DFT results

Formula	Symmetry	Case	Method	Remark	Result
bond-breaking step COOH* → CO<sub>2</sub>* + hydrogen adatom on rhodium (211) with a preadsorbed CO density of 5.6 nm⁻²	-	periodic surface cell of 1.07 square nanometres	optB88-vdW//rev-vdW-DF2	the same calculation in rev-vdW-DF2 missed its lab check on clean surfaces' barriers; the barrier may be too high, as the path starts above the reactants' lowest state	activation barrier from the adsorbed reactant 1.03 eV; reverse activation barrier from the separately adsorbed products 0.98 eV
the transition state of the gas-phase ligand exchange Sn(CH3)Cl3 + Al(CH3)3 → Sn(CH3)2Cl2 + Al(CH3)2Cl	-	singlet path	ωB97X-D3(BJ)	-	Al-Cl distance (forming bond) 2.25 Å; Al-Cl Mayer bond order (forming bond) 0.68
unmodified HfO<sub>2</sub>(001) in the monoclinic phase	-	ordered monolayer of the carboxylic acid C13H23F3O2 (R-COOH → RCOO* + H*, R = 12,12,12-trifluorododecyl, H* on a surface anion), grafting density 2.53 molecules/nm², 2 per simulation cell	BEEF-vdW on rev-vdW-DF2 geometries	not checked against measurements; the surface may rebuild to a lower form; includes a rearrangement of the surface	reaction energy per molecule (from the uncoated surface and the gas, negative if favourable) -2.87 eV
(10-10) face of AlN with one F adsorbed on each topmost Al site and one H on each topmost N site	-	etch step *Al + *NH2 + HF(g) → *Al-F + NH3(g) (HF turning NH2 into NH3; once the site has reacted with 1 HF), lateral cell size: 0.93 nm²	r²SCAN+rVV10	the saddle covers only a later part of the step	calculated gap of the thin slab with its surface states (at the transition state) 4.55 eV
Hf(NMe2)4 adsorbed on fluorinated bixbyite In2O3(111), with 10.1 F per nm²	-	adsorbed as the whole molecule, 0.56 per square nanometre	HSE06-D3//r²SCAN+rVV10	not checked against measurements; the gap nearly closes, so it's sensitive to the cell and method; one of several forms of this termination; a bond of the surface opens	adsorption energy (negative if bound) -3.20 eV
cristobalite-like GeSe<sub>2</sub>	I-42d	Ag atom occupying a Ge lattice site	hybrid DFT (HSE06)	this charge state isn't settled	distance from the Ag atom to its nearest neighbour, Se (charge 0) 2.49 Å; displacement of the Ag atom from the lattice site (charge 0) 1.87 Å; distance from the Ag atom to its nearest neighbour, Se (charge -1) 2.49 Å; displacement of the Ag atom from the lattice site (charge -1) 1.72 Å; distance from the Ag atom to its nearest neighbour, Se (charge -2) 2.56 Å; displacement of the Ag atom from the lattice site (charge -2) 0.03 Å
gallium zinc oxide (amorphous, 5 Ga per 1 Zn)	-	Ga atom (bonded to 4 O; 3.54 Å from the defect) at an O vacancy with one H 2.1 Å away (charge -1; as H on metal; the missing O was bonded to 3 Ga; the metals nearest to the vacant site are Ga at 1.5 Å, Ga at 1.7 Å, Ga at 2.5 Å, Ga at 3.5 Å and Zn at 3.5 Å)	DFT (r2SCAN)	not checked against measurements; a learned potential made the glass; metals trap two of the electrons; without the cell's charged background, about 0.2 eV higher per unit of positive charge; with the core hole its sign may differ	initial-state Ga 1s binding-energy shift (relative to its element's mean in the defect-free film) -0.69 eV; initial-state Ga 1s binding-energy shift (relative to the same atom without the defect) -0.09 eV
hexagonal NbB<sub>2</sub>	P6/mmm	bound Cl–vacancy pair, with the vacancy on the Nb site,, Cl coordinated by 10 B and 2 Nb, vacancy formation energy included, Cl referenced to Cl<sub>2</sub> gas and removed Nb to elemental Nb	r²SCAN+rVV10 on rescaled r²SCAN geometries	not checked against measurements; the real crystal is probably full of vacancies, unlike this ideal one	solution energy (without zero-point energy) 7.44 eV; solution energy (with zero-point energy from r2SCAN) 7.47 eV
parallel MgBr<sub>2</sub> on HfSe<sub>2</sub> bilayer at the 50% point between AbC AbC and AbC BcA stacking	-	stacking sequence read from the bottom up, capital letters denote anions, lattice-matched by strain	r²SCAN+rVV10	not checked against measurements	energy relative to AbC AbC stacking 15.64 meV per unit cell; interlayer spacing between the facing atomic planes 3.366 Å; electrostatic potential step (vacuum above minus below) 91.6 mV
indium gallium oxide (amorphous, 1 In per 5 Ga)	-	In atom (bonded to 5 O at 2.05 to 2.21 Å), quenched sample no. 8, free of defects	HSE06 on r²SCAN geometries	such values missed their lab check, which had only other elements; a learned potential made the glass	quadrupole coupling C_Q of ¹¹⁵In 265 MHz
monoclinic ZrO2	P21/c	Ga on Zr's site next to Ga on Zr's site, charge 0, atom: Ga with 5 O at 1.88 to 2.35 Å, part of the defect	PBEsol ΔSCF on r²SCAN geometries	such values missed their lab check, which had only other elements	core-level Ga 2p binding-energy shift (relative to Ga on Zr's site at charge -1) 0.46 eV
oxygen-deficient antipolar Pbca HfO<sub>2</sub> with cation fractions of 12.5% Gd and 6.25% Si compensated by vacancies at 3.12% of the oxygen positions	-	cell and ions relaxed to zero stress, single Hf<sub>26</sub>Gd<sub>4</sub>Si<sub>2</sub>O<sub>62</sub> SQS cell	DFT (LDA)	not checked against measurements; the polar phase is strongly distorted	energy relative to the polar Pca21 phase -3.7 meV per formula unit
fluorine substituting for oxygen in amorphous indium gallium zinc oxide (In:Ga:Zn = 2:1:1)	-	-	hybrid DFT (HSE06)	a learned potential made the glass; not checked against measurements	standard deviation over sites of the Fermi level, counted upwards from the conduction band minimum, at which the ion takes two electrons and parts into a neutral O vacancy and a distant ion (charge +1) 0.11 eV
a Si dangling bond (backed by one Ge, one O and one Si) near the interface of SiO2 on Si0.5Ge0.5(001) strained to Si	-	0.7 Å into the Si0.5Ge0.5 from interface 2, total charge -1, reaction: Si-H + H in a bond of the channel → bare Si + H2	HISS	one path at one site in one model; the bonds that change differ from those named; the same calculation in HSE06 missed its lab check	forward barrier 1.38 eV
ZB InP	-	O atom occupying a P lattice site neighboring a Be atom occupying an In lattice site, charge +2, Cs symmetry, local vibrational mode: the 3rd highest of 8 found about its light atoms, an asymmetric P-Be-P stretch	PBEsol at r²SCAN's lattice	-	harmonic wavenumber (64-site cell, one k-point) 577 cm-1
free-standing h-BN monolayer with one N vacancy and one Cl atom on its surface	-	relaxed defect has inequivalent sides, one taken as the top	r²SCAN+rVV10	the atom probably desorbs more easily than it passes; assumes that the spin changes freely	zero-point correction to the barrier to pass through the sheet from where it lands (from above) 0.02 eV
monolayer GaSe on a polar monolayer of α-In2Se3-type Al2Se3	-	1×1 on 1×1 cells, the polar layer strained to fit, the polar layer's dipole away from GaSe, which lies on its sixfold side	rev-vdW-DF2	not checked against measurements	valence band edge of GaSe relative to the vacuum below the polar layer -4.171 eV; conduction band offset (GaSe's edge minus the polar layer's) 0.853 eV; conduction band edge of GaSe relative to the vacuum below the polar layer -2.409 eV
β-Ga2O3	C2/m	Fe on Ga's site next to Zn on Ga's site, charge +2, spin 3, on the Ga site with 4 O at a mean 1.84 Å and the Ga site with 6 O at a mean 2.00 Å, about C1 symmetry, nucleus: O with 2 Ga at 1.91 to 2.05 Å and 1 Zn at 2.00 Å, 4.7 Å from the atom with the most spin	PBEsol on HSE06 geometries	the ground state is unsure; not a gapped ground state in this method	isotropic ¹⁷O hyperfine coupling a -6.03 MHz; axial ¹⁷O hyperfine coupling b (A∥ = a + 2b) -13.5 MHz; quadrupole coupling eQVzz/h of ¹⁷O -4.91 MHz; net spin on the atom (in its Voronoi cell) 0.531 electrons
NH2 adsorbed on Ir(111) precovered with 2.9 PF3 per nm²	-	1.03 nm² cell	rev-vdW-DF2	-	shortest bond from adsorbate N to surface Ir 2.09 Å; N-H bond length within the adsorbate 1.02 Å
hydroxylated wurtzite ZnO(0001), with 5.6 bridging OH per nm²	-	surface O atom (bonded to H and Zn, and to Sn of the adsorbate; donating an H bond to O; 0.6 Å above the adsorbate-free surface's top heavy atom) beside the adsorbed product of the step O-SnCl3* + H2O → O-SnCl2(OH)* + HCl (earlier: SnCl4 binds at O-H and loses Cl as HCl), coverage 0.92 per nm²	r²SCAN ΔSCF on r²SCAN+rVV10 geometries	its lab check passed, but had no case like this; the slab has an unscreened polarization field; the slab's own field lowers the top's lines by roughly 0.2 eV against the substrate's; the product may have lower forms	core-level O 1s binding energy (from the vacuum level of the adsorbate-free surface, calibrated to one measured line) 534.43 eV; core-level O 1s binding-energy shift (relative to the substrate's own line) 1.15 eV; initial-state part of the O 1s shift (relative to the substrate's own line) 0.41 eV
amorphous indium gallium zinc oxide with an atomic ratio of In:Ga:Zn = 1:1:4	-	O atom (neighbours Ga at 1.85 Å (which has 4 O), Zn at 1.94 Å (4 O), In at 2.05 Å (2 O); 3.57 Å from the defect) at an O vacancy holding one H (charge 0; as H on metal; the missing O was bonded to 1 In and 2 Zn; nearest metals Zn at 1.8 Å, Zn at 1.9 Å, In at 2.5 Å, Zn at 2.8 Å and In at 3.0 Å)	HSE06 on r²SCAN geometries	a learned potential made the glass; this form is never the stable one in HSE06	net s spin on the atom (in its PAW sphere) 0.006 electrons; net p spin on the atom (in its PAW sphere) 0.099 electrons
clean Mo(110)	-	band of the antisymmetric deformation of CH3 bonded to three Mo (mixed with the umbrella of CH3 bonded to three Mo; the lower in wavenumber of 2 such; one mode per cell) at the reacting site after the step GaMe3 → GaMe2* + Me*, slab model with a cell area of 1.1 nm²	DFT-PBEsol	such values missed their lab check in r2SCAN+rVV10; the product may have lower forms	harmonic wavenumber 1220 cm-1
reactant complex (RC) for the insertion reaction RhCl3 + SiF2 → Rh(SiClF2)Cl2 in the gas phase	-	spin multiplicity 1	r²SCAN-D4//ωB97X-D3(BJ)	not checked against measurements; a ground state's spin is unsure	enthalpy at 298 K relative to the separated reactants -53.0 kJ/mol
HfSiO4	I41/amd	La on Hf's site next to interstitial H, in its lowest form at each charge	DD-r²SCAN	not checked against measurements	lowest principal value of the elastic dipole (positive if it expands the crystal) (charge 0) 25.8 eV; middle principal value of the elastic dipole (positive if it expands the crystal) (charge 0) 28.7 eV; highest principal value of the elastic dipole (positive if it expands the crystal) (charge 0) 33.8 eV